Compound  Space group  Case  Method  Remark  Magnetic moment per atom [Bohr magnetons per atom]
Fe-Ga compound FeGa  Pm-3m  (110) slab, 8.1 Å slab  LDA  -  1.0
MoFe2B4  Immm  (001) surface, 12.6 Å film  PBE  -  0.3
Mn2SeSO8  Amm2  -  LDA+U  -  0.8
Mn2P2As3Cl3  P31m  free-standing 2D crystal, 2-layer stack  PBEsol  -  0.8
FeCoP2S6  C2  sheet, 2 layers  LDA  -  0.5
tungsten molybdenum rhenium selenide (W2MoReSe8)  -  free-standing 2D crystal  PBEsol  -  0.1
Co-Zn-Sn compound Co2ZnSn  P4/mmm  -  PBE  -  0.1
NiAs-type CrTe  P63/mmc  (11-20) surface, 4.0 Å film  r²SCAN  -  2.0
AgCrS2  R3m  (11-20) surface, 6.9 Å film  PBE  -  0.8
FeAs2  -  (100) film, about 10 Å thick, with Bi for the outermost As  r²SCAN  -  0.4
Li2CrF6  P42/mnm  -  PBEsol  -  0.2
Co-Cu compound CoCu  P-6m2  (11-20) slab, 7.5 Å slab  optB86b-vdW  -  0.8
cobalt chromium silicide (Co2CrSi)  Fm-3m  (110) slab, 8.0 Å slab  r²SCAN  -  1.0
poitevinite (H2CuSO5)  -  -  PBE+D3(BJ)  doubtful  0.1
osmium iron boride (OsFe3B4)  Pm  -  PBE  -  0.6
iron scandium indium sulfide (Fe2Sc3InS8)  R-3m  -  PBEsol  -  0.6